Calculated properties

formula	symmetry	system	method	remark	result
polar orthorhombic (Pca21) HfO2 with Ca on 3.12% of the cation sites and compensating vacancies on 1.56% of the O sites	-	clamped to the polar phase's (001) plane at +2% biaxial strain, in its own lowest orientation, one quasi-random Hf31CaO63 cell	HSE06 on r2SCAN+rVV10 geometries	not checked against measurements	energy relative to the polar Pca21 film -12.1 meV per formula unit
TiO2:Mg (rutile, 1 Mg_Ti + 1 V_O in 8 f.u.)	-	lowest arrangement found, (110) film clamped to the lattice of IrO2, space group Cm	GGA-PBEsol	not checked against measurements; for one orientation of the dopants; its symmetry isn't settled; a negative frequency is imaginary	lowest zone-center optical phonon (23-atom cell, no LO-TO splitting) -10 cm-1; highest zone-center optical phonon (23-atom cell, no LO-TO splitting) 854 cm-1
beta-trisilicon tetranitride	P6_3/m	nearest-neighbor P_{Si}–H_{i} pair, net spin 0 μB at charge 0 and 1 μB at charge -1	HSE	it has rearranged away from the named sites; one charge is never the lowest (negative U)	mass-weighted displacement ΔQ between the charge states (0/-1) 3.04 amu^½ Å; largest displacement of an atom between the charge states (0/-1) 0.44 Å
iron-doped wurtzite AlN (16.7% of cation sites)	-	stress-free, one quasi-random Al40Fe8N48 cell	HSE	this method missed its lab check; an electronic state is unsure	calculated band gap (counting any defect levels) 2.53 eV
second transition state in the aqueous cleavage of the Si-O bond of Si(OSiH3)2(NH2)-OSiH3 (a cluster model of silicon oxynitride) by acid hydrolysis with H3O⁺	-	3 further explicit waters, etchant at 1 mol/L, associative path; at this point: H transfer	ωB97M-V/SMD//B3LYP-D4	-	Si-O Wiberg bond order (bond to the leaving group) 0.71; intrinsic atomic orbital charge on the central Si 1.87 e; intrinsic atomic orbital charge on the leaving O -1.01 e
single F-for-O substitution in an amorphous oxide with cation composition In:Ga:Zn = 1:4:1	-	Fermi level at the conduction band minimum, against ½F2 and ½O2	DD-PBE0	a learned potential made the glass; not checked against measurements; some of its traps are shallow in r2SCAN, and may ionise in a larger cell	standard deviation over sites of the formation energy (charge -1) 0.31 eV
C vacancy near the interface of SiO2 on 4H-SiC(11-20)	-	6.8 Å into the 4H-SiC from interface 2, at a site bonded to 4 Si	HISS	one site in one model; a metastable level in HSE06; the same calculation in HSE06 missed its lab check	transition level above valence band of 4H-SiC (0/-1) 3.20 eV; transition level above valence band of 4H-SiC (-1/-2) 3.09 eV
niobium disilicide	P6_222	Nb lattice sites left vacant at random, 3.2 per 100 lattice sites, or 10% of the Nb sites	GGA-PBEsol	-	typical distance from Nb to the nearest Nb 3.21 Å; typical distance from Nb to the nearest Si 2.60 Å; typical distance from Si to the nearest Si 2.55 Å